Crystal  Space group  Functional  Remark  Top optical phonon [cm⁻¹]
VCuZn6  P4/mmm  DFT (PBEsol)  without LO-TO splitting  257